DFT results

Formula & Symmetry & Theory & Compression modulus [GPa] \\
\hline
intermetallic Sc3ZnGa2 & P4/mmm & r2SCAN & 84 \\
YAsP4 & P21/m & r2SCAN & 70 \\
C26H22N4O2 & P-1 & r2SCAN+rVV10 & 14 \\
intermetallic Y2NiIn8 & P4/mmm & r2SCAN & 68 \\